formula  case  functional  remark  result  observed
a-InGaZnO$_{4}$ (6.9 OH/nm²)  reaction O-H* + Hf(NMe2)4 → O-Hf(NMe2)3* + HNMe2 (Hf(NMe2)4 = tetrakis(dimethylamido)hafnium), slab cell with a surface area of 1.16 nm²  r²SCAN+rVV10  this method missed its lab check on barriers; a lower path may exist; a lower, reacted state exists; one patch of a glass that a learned potential made; the slab has a lower form  activation barrier (from the adsorbed state) 0.82 eV  -
gallium arsenide  gallium-site manganese ($\mathrm{Mn_{Ga}}$), M$_{tot}$ = 4 μ_B at q = 0, M$_{tot}$ = 5 μ_B at q = -1  HISS  depends on the cell's size; this method missed its lab check  transition level above valence band (0/-1) 0.12 eV; transition level below conduction band (0/-1) 1.60 eV  GaAs (F-43m): defect level above the valence band 0.1 eV (for Mn, acceptor, rounded value), defect level above the valence band 0.1 eV (for Mn, single acceptor (0/-))